Calculations on Au4PbGe [I-4m2] with SevenNet-l3i5 (machine-learned potential) (remark: doubtful) yield an energy of mixing from Au2Pb and Au2Ge in the Fd-3m structure of -1.403 meV/atom.